Calculated properties

Tl$_3$AsSeS$_2$ [Cm, No. 8] by PET-OMat-S (machine-learned potential) (remark: doubtful: the cell and its end members may not have kept one structure) => ΔE$_{mix}$ vs. R3m Tl$_3$AsSe$_3$ and R3m Tl$_3$AsS$_3$ -0.193 meV per atom